Calculated properties

* K2Au3 [Immm, #71]: DFT-PBEsol formation enthalpy -0.26 eV/atom
* Ba4Zr2SnPbO12 [I4/mmm, #139]: DFT-PBEsol formation enthalpy -2.73 eV/atom